DFT results

Q: What does r2SCAN give for SrAg2Al2 in I4/mmm?
A: The density of states within about 0.2 eV of the Fermi level is 0.487 states/eV per atom.